Simulation summary

MgPbS2 (Pmmn), (010) surface, 14.2 Å film by HSE06@PBE -> calculated band gap 1.9 eV
monoclinic NbP2 (#12), (100) slab, 15.4 Å thick layer by rev-vdW-DF2 -> calculated band gap 0.0 eV